First-principles data

compound	symmetry	functional	convex hull distance ΔE_hull [meV per atom]	E_coh per atom [eV/atom]	density [g cm⁻³]
magnesium molybdenum oxide (Mg3MoO6)	R-3, No. 148	r2SCAN meta-GGA	61	5.40	4.07